| Compound | Space group | Case | Method | Remark | Result |
|---|---|---|---|---|---|
| tetragonal Nb₂Ti₂GeSi | P4mm | - | BEEF-vdW | - | near-Fermi-level density of states (DOS, window half-width ≈ 0.2 eV) 0.666 states/eV per atom |
| D022 VPd₃ | I4/mmm | ε_biax = -1% in the (001) plane | LDA (VWN) | - | near-Fermi-level density of states (DOS, window half-width ≈ 0.2 eV) 0.904 states/eV per atom; Fermi velocity averaged over the Fermi surface 2.805 10⁵ m/s; maximum atom-resolved spin moment 0.000 μB |
| tetragonal Sc₂ZnAl | P4/mmm | under biaxial strain of +3% in the (110) plane, other dimensions fixed | WC | - | near-Fermi-level density of states (DOS, window half-width ≈ 0.2 eV) 0.693 states/eV per atom; Fermi velocity averaged over the Fermi surface 3.363 10⁵ m/s |
| Ti2Hf2CN3 | Imm2 | on the lattice of Ti2Nb2CN3 | rSCAN | - | near-Fermi-level density of states (DOS, window half-width ≈ 0.2 eV) 0.301 states/eV per atom |
| LuPd | Pm-3m | on the lattice of ScPd | PBEsol | - | near-Fermi-level density of states (DOS, window half-width ≈ 0.2 eV) 0.510 states/eV per atom; Fermi velocity averaged over the Fermi surface 8.183 10⁵ m/s |
| orthorhombic Mn₃Co | Pmmm | - | LDA | - | near-Fermi-level density of states (DOS, window half-width ≈ 0.2 eV) 1.528 states/eV per atom; Fermi velocity averaged over the Fermi surface 2.535 10⁵ m/s; maximum atom-resolved spin moment 0.000 μB |
| rhombohedral TaZrC₂ | R3m | constrained to the TaNbC₂ lattice | PBEsol | - | near-Fermi-level density of states (DOS, window half-width ≈ 0.2 eV) 0.443 states/eV per atom; Fermi velocity averaged over the Fermi surface 3.770 10⁵ m/s; direction-averaged Drude plasma frequency 4.079 eV; ħω_p,ab 4.477 eV; unscreened plasma frequency along c 3.136 eV; orientationally averaged ρλ figure of merit 12.18 10⁻¹⁶ Ω m² |
| trigonal Hf₂ZrSe₂Te₄ | P3m1 | +1.6% axial strain along [11-20] at fixed cross-section | mBEEF | - | near-Fermi-level density of states (DOS, window half-width ≈ 0.2 eV) 0.143 states/eV per atom |
| tetragonal MgTi₂Mo | P4/mmm | - | HSE06 | - | near-Fermi-level density of states (DOS, window half-width ≈ 0.2 eV) 0.646 states/eV per atom; Fermi velocity averaged over the Fermi surface 2.793 10⁵ m/s; Hill-averaged shear modulus GH 23.54 GPa; isotropic Young's modulus in the Voigt–Reuss–Hill (VRH) scheme 65.50 GPa; elastic stiffness c11 233.3 GPa; elastic stiffness c12 74.40 GPa |
| cubic CaLaCoGa | F-43m | - | mBEEF | not the ground state | near-Fermi-level density of states (DOS, window half-width ≈ 0.2 eV) 0.654 states/eV per atom; Fermi velocity averaged over the Fermi surface 3.899 10⁵ m/s; DOS spin polarization near EF 2.35 %; maximum atom-resolved spin moment 1.822 μB |
| cubic Sn₃InO | Pm-3m | ε_biax = -2% in the (001) plane | HSE06 | - | near-Fermi-level density of states (DOS, window half-width ≈ 0.2 eV) 0.400 states/eV per atom; average in-plane stress (tensile positive) -2.594 GPa |
| Ti2Ni | I4/mcm | on the lattice of Hf2Ni | SCAN+rVV10 | - | near-Fermi-level density of states (DOS, window half-width ≈ 0.2 eV) 1.800 states/eV per atom |
| Y2Co2Te | P-6m2 | - | HSE06 | - | near-Fermi-level density of states (DOS, window half-width ≈ 0.2 eV) 0.338 states/eV per atom; DOS spin polarization near EF 51.39 %; maximum atom-resolved spin moment 1.954 μB |
| orthorhombic ZrPd₃Au₂ | Cmmm | - | OFR2 | - | near-Fermi-level density of states (DOS, window half-width ≈ 0.2 eV) 0.352 states/eV per atom |
| orthorhombic TiNbAl₆ | Cmmm | - | LDA | - | near-Fermi-level density of states (DOS, window half-width ≈ 0.2 eV) 0.316 states/eV per atom |
| orthorhombic PtPdAgZn | Pmmm | - | SCAN | - | near-Fermi-level density of states (DOS, window half-width ≈ 0.2 eV) 0.373 states/eV per atom; Fermi velocity averaged over the Fermi surface 7.028 10⁵ m/s |